formula, space group, functional, result
weberite-type Ca2Sb2O7, -, r²SCAN, electron mass (along b) 0.33 m_e; electron mass (along a) 0.35 m_e; electron mass (along c) 0.38 m_e
Cs7O2Br3, I4/mmm, r2SCAN+rVV10, electron mass (in the ab plane) 0.40 m_e; electron mass (along c) 0.48 m_e
AgAsSe2, #156, r2SCAN+rVV10, electron mass (in the ab plane) 0.12 m_e; electron mass (along c) 0.76 m_e
4M-YSeF, -, r²SCAN, electron mass (along b) 0.42 m_e; electron mass (along a) 2.4 m_e; electron mass (normal to the ab plane) 16 m_e
TiCr2Li3Se6, #12, r²SCAN, electron mass (normal to the bc plane) 0.91 m_e; electron mass (along c) 3.0 m_e; electron mass (along b) 3.2 m_e
KCoRhF6, P312, r2SCAN+U, electron mass (in the ab plane) 12 m_e; electron mass (along c) 17 m_e
CeInSn2Br8, P2/m, r2SCAN+U, electron mass (along [101]) 7.9 m_e; electron mass (at 4° from [10−1]) 45 m_e
TiRb3Se3, #12, r2SCAN+rVV10, electron mass (at 3° from [101]) 0.76 m_e; electron mass (along b) 1.1 m_e; electron mass (along [10−1]) 3.5 m_e
DyBr3, #12, r2SCAN+rVV10, electron mass (along b) 0.75 m_e; electron mass (at 8° from [101]) 0.93 m_e; electron mass (at 11° from [10−1]) 1.8 m_e
BiMnO(AsO4), P-1, r2SCAN+U, electron mass (at 13° from a) 0.70 m_e; electron mass (at 20° from the normal to the ac plane) 0.95 m_e; electron mass (at 8° from the normal to the ab plane) 4.1 m_e
PbSrRb2Cl6, #14, r2SCAN+rVV10, electron mass (along b) 0.76 m_e; electron mass (at 17° from a) 1.6 m_e; electron mass (at 17° from the normal to the ab plane) 3.3 m_e
SnMnTlCl5, #15, r2SCAN+U+rVV10, electron mass (along b) 0.87 m_e; electron mass (at 4° from [101]) 1.1 m_e; electron mass (along [10−1]) 2.4 m_e